MgIn2Se4 [P-42m] by HSE06 -> calculated bandgap energy 2.03 eV
PbLa2S4 [P-4] by r2SCAN+rVV10 -> volume 24.1 Å3/atom
anti-La2O3-type Mg3Sb2 by HSE06 -> calculated smallest valence-to-conduction band separation at the same k-point 1.77 eV
Tl2SrO2 [R-3m] by optB86b-vdW -> enthalpy of formation -1.61 eV atom⁻¹